a parallel bilayer of InSe sliding from AbbA BccB to AbbA CaaC stacking, under a vertical pressure of 1 GPa, sites lettered from the bottom, anions in capitals by r2SCAN+rVV10 (remark: not checked against measurements) -> lattice const. (fixed to the 1L value) 4.005 Å, shift in the vacuum electrostatic potential step, Δ(V<sub>above</sub> − V<sub>below</sub>) 7.0 mV, switchable 2D sheet polarization (half the size of the change in dipole per area normal to the plane) 0.031 pC/m, interlayer sliding barrier 30.34 meV per unit cell, interlayer sliding barrier per unit area 2.184 meV/Å², max. interlayer shear stress 473 MPa
first intermediate in the aqueous cleavage of the Si-O bond of Si(OH)3-OZr(OH)3 (a cluster model of a silicate of Zr) by water (helped by H3PO4), 3 further explicit waters, etchant at 1 mol/L, associative path; at this point: adduct by B3LYP-D4/C-PCM -> silicon–oxygen separation along the bond to the leaving group 1.691 Å